{"compound": "NaAlSiSe4", "space_group": "I-4", "method": "AM05", "hole effective mass (harmonic mean over directions) [m_e]": 1.251}